DyTaO4 (space group P2/c) was studied in r2SCAN meta-GGA, where its bulk modulus equals 165 GPa.

Within r2SCAN meta-GGA, orthorhombic V3BN (space group #63) is found to have a density of 5.96 g/cm³, an energy above competing phases of 108 meV/atom, a cohesive energy of 5.91 eV/atom and a states at Fermi level of 0.62 per eV per atom.

Within r2SCAN+rVV10, Li4In7AlGe4Sb4 (space group R3m) is found to have a volume of 25.8 Å³/atom.

BaReOs3Si4 (space group P21/m) was studied in r2SCAN, with independent particles, where its film's extinction coefficient k at 193 nm equals 2.06, its film's refractive index n at 193 nm equals 2.27 and its thickness for an optical density of 3 at 193 nm equals 50 nm.

Be2GeSiN4 (space group Pmn21) was studied in r2SCAN meta-GGA, where its bulk modulus equals 227 GPa.

Within Boltzmann equation in r2SCAN+rVV10, cubic ZnMg3Po4 (space group #215) (temperature: 300) is found to have a mean lattice thermal conductivity at 300 K by the Boltzmann equation in r2SCAN of 5.14 W/(m K), a lattice thermal conductivity in its worst direction at 300 K by the Boltzmann equation in r2SCAN of 5.14 W/(m K), a ratio of the best direction's lattice thermal conductivity to the worst's at 300 K by the Boltzmann equation in r2SCAN of 1.00, a mean width of the phonons, as a share of their frequency, in r2SCAN with dispersion forces at 300 K of 1.6 % and a share of the lattice thermal conductivity that is tunnelling between modes at 300 K by the Boltzmann equation in r2SCAN of 1.73 %.

NaNbSe2 (space group P63/mmc) was studied in r2SCAN+rVV10, where its formation energy equals -1.20 eV/atom.

hexagonal TcRaO3 (space group #194) was studied in r2SCAN meta-GGA, where its shear modulus equals 65 GPa and its Young's modulus equals 163 GPa.

Be2B2O5 (space group Imm2) was studied in HSE06 hybrid DFT, where its computed band gap equals 7.70 eV.

Within r2SCAN+rVV10, Ga8Te7Se5 (space group P1) is found to have a formation energy of -0.51 eV/atom.

Within r2SCAN meta-GGA, CuSF (space group P-1) is found to have a width of the hyperbolic range of photon energy of 0.00 eV, a chroma C* of 25, a lightness L* of 52, a redness a* of 14, a yellowness b* of 20 and a least plasma energy over polarisations of 1.28 eV.

Within HSEsol, c-boron nitride is found to have a formation energy of -1.42 eV/atom. In experiments on it, the formation enthalpy is -266.8 kJ/mol (cubic (c-BN), 298 K, fluorine combustion calorimetry).